Calculated properties

## atomic H adsorbed on Si-terminated ZrSi2(021) (axes c < a < b)
rev-vdW-DF2 results
net charge of the adsorbed species by Bader analysis: -0.64 e
Δφ on adsorption at 0.92 nm² per adsorbate: -0.09 eV
largest harmonic frequency of the adsorbed species: 1730 cm⁻¹

## bimolecular gas-phase abstraction step H + AlF3 → AlF2 + HF
transition-state theory with Eckart tunneling on r²SCAN-D4//ωB97X-D3(BJ) results
common logarithm of the high-pressure limiting rate coefficient in cm³ molecule⁻¹ s⁻¹ at 100 °C: -18.1
common logarithm of the high-pressure limiting rate coefficient in cm³ molecule⁻¹ s⁻¹ at 200 °C: -16.3
common logarithm of the high-pressure limiting rate coefficient in cm³ molecule⁻¹ s⁻¹ at 300 °C: -15.2
common logarithm of the high-pressure limiting rate coefficient in cm³ molecule⁻¹ s⁻¹ at 400 °C: -14.4

## gaseous Ir(SiH3)(CO)2, name: dicarbonyl(silyl)iridium
PBE0-D3(BJ)//ωB97X-D3(BJ) results
remark: not checked against measurements
IE_v: 8.49 eV
AIE: 8.02 eV
EA_v: 1.65 eV
EA (adiabatic): 1.95 eV
vertical photodetachment energy of the anion: 2.14 eV

## hydrogen interstitial close to the amorphous HfO2/amorphous Al2O3 interface, site in a-Al2O3 at 0.8 Å from interface no. 2, bound to 1 O in the +1 state and to 2 Hf in the -1 state
hybrid DFT (HSE06) results
remark: one site in one model; the H stays a proton, with its electrons on the stack's own atoms; a charge may be bound only by the small cell
net spin magnetic moment in charge state 0: 1 μB
H–O bond length, the shortest bond of the H atom, in charge state 0: 0.978 angstrom
intrinsic atomic orbital charge, H atom, q = 0: 0.38 e
largest Hirshfeld atomic magnetic moment, on Hf, in charge state 0: 0.36 μB

## the gas-phase reaction B(NEt2)3 + NH3 → B(NH2)(NEt2)2 + HNEt2
ωB97M-V//PBE0-D3(BJ) results
remark: not checked against measurements
molar enthalpy of reaction, Δ_rH_m, at 298 K: -1.5 kJ mol⁻¹
reaction Gibbs free energy at 298 K and 1 bar: -16 kJ mol⁻¹
reaction Gibbs free energy at 500 K and 1 bar: -30 kJ mol⁻¹
reaction Gibbs free energy at 700 K and 1 bar: -43 kJ mol⁻¹

## adsorbed SiH2Cl2 on Si-terminated NiSi2(111)
optB88-vdW//rev-vdW-DF2 results
remark: the same calculation in rev-vdW-DF2 missed its lab check
energy of adsorption (negative = exothermic): -0.45 eV
formation energy (gas-phase references: HCl, SiH4, H2): -2.09 eV

## bare Si(001)-2×1 capped with three atomic layers of Ge, reaction SiH2Cl2(g) → SiHCl2* + H* (dissociative adsorption) at the two atoms of one dimer (bare Ge and bare Ge), slab model with a 2.36 nm² lateral cell
HSE06-D3(BJ)//r²SCAN+rVV10 results
remark: not checked against measurements
energy of adsorption before reaction, with negative values for bound states: -0.55 eV
reaction energy with the separated reactants as the zero of energy, to the product: -1.81 eV

## P at the Σ5 (001) twist grain boundary in bcc Mo, most stable site, one solute atom per 0.99 nm²
DFT (r2SCAN) results
nearest Mo neighbor distance of the P solute: 2.50 angstrom
Bader charge of the phosphorus solute: -1.13 e
Voronoi cell volume of the P solute: 14.3 Å3

## isolated neutral Cr–In atom pair, spin-polarized (unrestricted), lowest state found
scalar-relativistic MP2 results
remark: less sure, as one determinant describes the pair poorly; unlike r2SCAN's
difference between the numbers of majority- and minority-spin electrons at 1.3 Å: 7

## (0001) surface of InN, hydrogen-terminated away from the reaction site, reaction H2(g) + CH3* → H* + CH4(g) (exchange with a surface group; the molecule's H atom bonds to the surface group's C atom, and the rest of the molecule stays on the surface) at a surface In atom, H coverage of 3/4 monolayer, adjacent In-H group, surface supercell of 1.30 nm²
ωB97M-V//r²SCAN+rVV10 results
remark: not checked against measurements
E_a from the adsorbed state: 1.15 eV
energy of the transition state above the separated reactants: 0.93 eV
E_a,rev (from adsorbed products): 1.60 eV
overall energy barrier including desorption (largest rise from any state to a later one): 1.15 eV

## antipolar orthorhombic Pbca HfO2 with an aluminum cation fraction of 6.25% and a compensating oxygen-vacancy concentration of 1.56% of O sites, Hf30Al2O63 SQS supercell, one configuration, matched to the polar phase's (111) plane at +1% biaxial strain, own lowest-energy orientation
DFT (PBEsol) results
remark: not checked against measurements
shortest cell edge in the pseudocubic setting: 5.008 angstrom
b_pc (a_pc ≤ b_pc ≤ c_pc): 5.035 angstrom
longest pseudocubic lattice constant: 5.218 angstrom

## isolated neutral Mg–Ru atom pair, energies in the center-of-mass system, classical scattering by the repulsive branch of the lowest state identified
scalar-relativistic r²SCAN results
remark: not checked against measurements
momentum-transport cross section for collisions at 100 eV: 3.53 Å²
momentum-transport cross section for collisions at 300 eV: 2.09 Å²
momentum-transport cross section for collisions at 1000 eV: 1.02 Å²
momentum-transport cross section for collisions at 3000 eV: 0.487 Å²

## the reaction 1/2 [RhCl(CO)2]2(g) + 1/4 [AlH(CH3)2]2(g) → Rh(s) + 1/2 Al(CH3)Cl2(g) + 2 CO(g) + 1/2 CH4(g)
CCSD(T) with measured sublimation enthalpies results
reaction enthalpy at 298 K: -0.40 eV

## F adsorbed on Si(100)-(2×1):Br, one Br per dimer atom, at an adsorbate coverage of 0.85 per square nanometre
r²SCAN+rVV10 results
remark: a bond of the surface opens
net charge of the adsorbed species by Bader partitioning: -0.90 e
VL shift upon adsorption: -0.05 eV
absolute Hirshfeld spin moment of the adsorbate: 0.00 μB

## dissociation of an isolated CF3CH2CHF2 molecule into CF3CH2CHF and F⁻ upon capture of a free electron, parent molecule: 1,1,1,3,3-pentafluoropropane
B2GP-PLYP-D3(BJ)//ωB97X-D3(BJ) results
remark: not checked against measurements
E_th (thermochemical, 0 K): 1.64 eV

## β-Si3N4(0001) with 6.0 NH2 and 6.0 NH per nm², C atom (in C7H13N2Zr; bonded to 3 H and N; one of 2 alike) of the adsorbed product of the step N-Zr(C5H5)(NMe2)2* + NH3 → N-Zr(C5H5)(NH2)(NMe2)* + HNMe2 (earlier: ZrCp(NMe2)3 binds at N-H and loses NMe2 as HNMe2), coverage 0.67 per nm²
HSE06 ΔSCF on r²SCAN+rVV10 geometries results
remark: not checked against measurements; the product may have lower forms
XPS chemical shift of C 1s relative to carbon bonded to 3 H and N in gaseous cyclopentadienyl tris(dimethylamino)zirconium: -1.14 eV